| Formula | Symmetry | System | Method | Remark | Result |
|---|---|---|---|---|---|
| Ba₂Bi₂S₇ | Imma | - | GAM | doubtful | density of states within about 0.4 eV of the Fermi level 0.297 states/eV per atom |
| Mn₂B | Fddd | +3.6% shear strain between [001] and [100] | r2SCAN meta-GGA | - | density of states within about 0.4 eV of the Fermi level 0.930 states/eV per atom; energy relative to the unstrained cell 6.206 meV/atom; shear stress 6.452 GPa |
| LaEu₂Al₆Ge₆ | P-31m | - | r2SCAN meta-GGA | - | density of states within about 0.4 eV of the Fermi level 0.754 states/eV per atom; spin polarisation near the Fermi level 76.86 %; largest spin moment on one atom 6.488 μB |
| Sr₂NiO₄ | I4/mmm | no spin | DFT-LDA | - | density of states within about 0.4 eV of the Fermi level 1.107 states/eV per atom |